First-principles data

We ran r2SCAN meta-GGA on TiAg3 (space group P4/nmm) and found that its unscreened plasma energy of free electrons is 5.31 eV, its least unscreened plasma energy over polarisations is 4.63 eV, its lowest plasmon is 8.78 eV, its plasmonic quality −ε1/ε2 at 633 nm is 0.82, its sunlight absorbed by an opaque piece is 28 % and its daylight through a 10 nm film is 24 %.
When NaTiVS₃ (space group Cmcm, orthorhombic) is calculated with r2SCAN meta-GGA, the nearest neighbours (V–S) is 2.26 Å, the nearest neighbours (Ti–S) is 2.50 Å and the nearest neighbours (Na–S) is 2.88 Å.
We ran r2SCAN+U+rVV10 on Cs₂MnI₂Cl₂ (space group C2/m, monoclinic) and found that its net magnetic moment is 0.00 μB per atom.
We ran r2SCAN meta-GGA on Ti5Mo (space group P4/mmm) and found that its wavelength (dip in reflectance) is 520 nm and its reflectance (dip in reflectance) is 47 %.
We ran r2SCAN meta-GGA on MgZn₁₂ (space group I4/mmm, tetragonal) and found that its shear modulus is 24.3 GPa, its Young's modulus is 66.4 GPa, its Poisson ratio is 0.37, its density is 6.89 g/cm³, its hydrostatic bulk modulus is 83.4 GPa and its universal anisotropy index is 0.10.
We ran r2SCAN meta-GGA on Mg2AgZn3 (space group Fmmm) and found that its resistivity times mean free path along worst axis is 12.5 ×10⁻¹⁶ Ω m².
When C₁₆H₁₆O₂S (space group P1̄, triclinic) is calculated with r2SCAN+rVV10 shifted to the HSE06 gap, the refractive index at long wavelengths is 1.83, the electronic permittivity is 3.33, the refractive index at 589 nm is 1.89, the birefringence at long wavelengths is 0.273, the birefringence at 589 nm is 0.326 and the Abbe number is 16.
We ran r2SCAN meta-GGA on ZrCoGe (space group P4/nmm, tetragonal) and found that its wavelength (dip in reflectance) is 500 nm and its reflectance (dip in reflectance) is 42 %.
When MgGaF₅ (space group P2₁2₁2₁, orthorhombic) is calculated with r2SCAN meta-GGA, the elastic constant (C11) is 116 GPa, the elastic constant (C12) is 57.3 GPa, the elastic constant (C13) is 37.7 GPa, the elastic constant (C22) is 129 GPa, the elastic constant (C23) is 40.7 GPa and the elastic constant (C33) is 148 GPa.
We ran r2SCAN meta-GGA on C₆H₁₅NO₄ (space group P3̄, trigonal) and found that its r2SCAN gap without the coupling is 6.04 eV.
When ScPuSe₂ (space group R3̄m, rhombohedral) is calculated with r2SCAN meta-GGA, the theoretical band gap with spin-orbit coupling is 0.00 eV.
We ran r2SCAN meta-GGA on Ti₄TaAl₅ (space group P4/mmm, tetragonal) and found that its absorption of a small sphere in water (400 to 700 nm) is 16 μm²/μm³ and its absorption of a small sphere in water (700 to 1350 nm) is 6.4 μm²/μm³.